DFT results

Compound & System & Functional & Remark & Result \\
\hline
bare Mo(110) & reaction MoO2Br2 → MoOBr2* + O* at a full inhibitor layer of acetylacetone (enol) (bound by Hacac → C5H7O2* + ½ H2; 3.3 per nm²), 1.54 nm² cell & optB88-vdW//r2SCAN+rVV10 & not checked against measurements; its electronic state is in doubt & reaction energy with the products still adsorbed, referenced to the separated reactants -0.96 eV \\
the reaction SiCl2I2* → SiCl2I* + I* on Mo/Si-terminated tetragonal MoSi2(110) & - & RPBE//rev-vdW-DF2 & not checked against measurements & ΔE of reaction with adsorbates at infinite separation -0.63 eV \\
the reaction SiHCl2* → SiCl2* + H* on Rh(111) & - & r2SCAN+rVV10//rev-vdW-DF2 & not checked against measurements; the slab's lower magnetic state isn't used & ΔE of reaction with adsorbates at infinite separation -0.83 eV \\
bare Ru(0001) surface & reaction NH3 → NH2* + H*, in-plane cell area 1.01 nm² & optB88-vdW//r2SCAN+rVV10 & not checked against measurements & reaction energy with the products still adsorbed, referenced to the separated reactants -1.25 eV \\
reaction Ni(Cp)* → Ni* + (Cp)* on Al/Ni-terminated NiAl(110) precovered with 2.1 I per nm² & slab cell with a surface area of 0.94 nm² & optB88-vdW//rev-vdW-DF2 & this method puts whole depositions too far uphill & ΔE of reaction with adsorbates at infinite separation 1.10 eV \\
adsorbed-state dissociation Al(CH$_3$CH(CH$_2$)CH$_3$)(CH$_2$CHCH$_2$)* → Al(CH$_2$CHCH$_2$)* + CH$_3$CH(CH$_2$)CH$_3$* on RhAl(110) terminated by both Al and Rh & - & optB88-vdW//rev-vdW-DF2 & this method puts whole depositions too far uphill & ΔE of reaction with adsorbates at infinite separation 0.50 eV \\
dissociation of adsorbed Al(CH$_3$)$_3$F into adsorbed Al(CH$_3$)$_2$F and CH$_3$ on the Al-terminated Al$_3$Ti(110) surface & - & r2SCAN+rVV10//rev-vdW-DF2 & this method puts whole depositions too far uphill & ΔE of reaction with adsorbates at infinite separation -0.46 eV \\
amorphous SiO2 with 4.1 OH per nm² & reaction O-H* + MoCp2H2 → O-MoH(C5H5)2* + H2 (MoCp2H2 = bis(cyclopentadienyl)dihydridomolybdenum) at a full inhibitor layer of bis(dimethylamino)dimethylsilane (bound by SiMe2(NMe2)2 + H* → SiC4H12N* + C2H7N; 2.1 per nm²), 1.45 nm² cell & rev-vdW-DF2//r2SCAN+rVV10 & not checked against measurements; one patch of a glass that a learned potential made; the separated products may be too high; the slab has a lower form & net reaction energy with reactants and products at infinite separation 0.63 eV \\
the reaction SiH3I* → SiH3* + I* on Si-terminated C49-TiSi2(021) (axes a < c < b) & - & RPBE//rev-vdW-DF2 & not checked against measurements & ΔE of reaction with adsorbates at infinite separation -1.36 eV \\
amorphous Si$_3$N$_4$ surface with 4.3 NH$_2$ nm⁻² and 4.3 NH nm⁻² & reaction Ru(dmbd)(CO)3 → Ru(dmbd)(CO)2* + CO (Ru(dmbd)(CO)3 = tricarbonyl(2,3-dimethylbutadiene)ruthenium) at a full inhibitor layer of acetic acid (bound by AcOH + NH2* → C2H3O2* + NH3; 4.3 per nm²), less one molecule per cell,, in-plane cell area 1.16 nm² & optB88-vdW//r2SCAN+rVV10 & not checked against measurements; its edge-sharing tetrahedra may be unusually reactive; one patch of a glass that a learned potential made; the slab has a lower form & reaction energy with the products still adsorbed, referenced to the separated reactants 0.21 eV \\
bare Co(0001) & reaction MoCl5 → MoCl4* + Cl* at a full inhibitor layer of (dimethylamino)trimethylsilane (bound by SiMe3(NMe2) → SiC5H14N* + ½ H2; 2.0 per nm²), 1.47 nm² cell & rev-vdW-DF2//r2SCAN+rVV10 & not checked against measurements; the inhibitors move aside, over an unknown barrier & reaction energy with the products still adsorbed, referenced to the separated reactants -3.72 eV \\
CH$_4$* dissociation to CH$_3$* + H* at the (111) surface of iridium & - & rev-vdW-DF2 & not checked against measurements & ΔE of reaction with adsorbates at infinite separation -0.13 eV \\
reaction MoH2Cp2* + H* → MoH2(Cp)* + CpH* on Mo/N-terminated β-Mo2N(001) & - & rev-vdW-DF2 & this method puts whole depositions too far uphill & ΔE of reaction with adsorbates at infinite separation -0.47 eV \\
amorphous HfO2 with 6.7 OH per nm² & reaction Hhfac → hfac* + H* (by O-H scission; Hhfac = hexafluoroacetylacetone (enol)), 1.19 nm² cell & rev-vdW-DF2//r2SCAN+rVV10 & not checked against measurements; one patch of a glass that a learned potential made & reaction energy with the products still adsorbed, referenced to the separated reactants -1.44 eV \\
bare W(110) surface & reaction MoO2Cl2 → MoO2Cl* + Cl* at a full inhibitor layer of pyridine (bound by pyridine → C5H4N* + ½ H2; 4.7 per nm²), in-plane cell area 1.48 nm² & r2SCAN+rVV10 & not checked against measurements; other bonds change too; the inhibitors move aside, over an unknown barrier & reaction energy with the products still adsorbed, referenced to the separated reactants -2.23 eV \\
scission of SiH$_2$F* into SiH$_2$* and F* on the (011) face of PtSi terminated by Si (axes b < a < c) & - & RPBE//rev-vdW-DF2 & not checked against measurements & ΔE of reaction with adsorbates at infinite separation -0.19 eV \\